DFT results

formula, space group, theory, remark, formation energy referenced to the Pm-3m phases of WO3 and WS3 [meV per atom]
WSO2, "P4/mmm, tetragonal", PBEsol, doubtful: the cell and its end members may not have kept one structure, 14.34
WS2O, "P4/mmm, tetragonal", PBEsol, doubtful: the cell and its end members may not have kept one structure, 3.674